With r2SCAN+D3(BJ), we obtain for MgH₄ZnO₄ [P2/m] (-1.2% biaxial strain in the (100) plane) a theoretical electronic band gap of 3.80 eV.

Calculations on YScO₃ (yttrium scandate) [P3m1] with MS2 yield a theoretical min. direct gap of 4.490 eV.